crystal & system & theory & remark & Al 2p3/2 relative binding energy (substrate line set to zero) [eV] \\
\hline
clean RuAl(110) slab & surface Al atom (bonded to 6 Ru and 3 Al, and to O of the adsorbate; 0.1 Å above the adsorbate-free surface's top heavy atom) beside reacted Si(OEt)4 (split into C6H15O3Si (on Al and Ru) and C2H5O (on Al and Ru)), at a coverage of 1.00/nm² & RPBE ΔSCF on r2SCAN+rVV10 geometries & its lab check passed, but had no case like this; other products may be lower & 0.54 \\
amorphous Al2O3 with 7.2 F per nm² & surface Al atom (bonded to F and 3 O, and to N of the adsorbate; 1.5 Å below the adsorbate-free surface's top heavy atom) beside intact adsorbed SiH3(NiPr2), coverage 0.90 per nm² & PBEsol ΔSCF on r2SCAN+rVV10 geometries & its lab check passed, but had no case like this; one small patch, and a learned potential made the glass; the surface is metastable, as it has a lower form; a bond of the surface opens & 0.65 \\
bare AlN(10-10) & surface Al atom (bonded to 3 N, and to S of the adsorbate; 0.1 Å below the adsorbate-free surface's top heavy atom) beside intact adsorbed EtSH, coverage 1.08 per nm² & HSE06 ΔSCF on r2SCAN+rVV10 geometries & its lab check passed, but had no case like this; at best metastable, as a reacted form is lower & 0.46 \\
clean NiAl(110) slab & surface Al atom (bonded to 6 Ni and 3 Al, and to N of the adsorbate; 0.2 Å above the adsorbate-free surface's top heavy atom) beside intact adsorbed SiH3(NEt2), at a coverage of 1.08/nm² & RPBE ΔSCF on r2SCAN+rVV10 geometries & its lab check passed, but had no case like this & 0.44 \\